At the DFT (PBEsol) level, the Ti-doped Σ9 (221)[1-10] symmetric tilt grain boundary in fcc Ir (with 1.13 solute atoms per square nanometre) (remark: the same calculation in r2SCAN missed its lab check) shows a minimum segregation energy over all sites, relative to the most stable bulk Ir site (negative if bound) of -0.21 eV.